{"compound": "hexagonal lithium cobalt antimonide Li₆CoSb₂", "space_group": "P-62m", "method": "DFT-LDA", "remark": "doubtful", "density of states within about 0.2 eV of the Fermi level [states/eV per atom]": 0.611}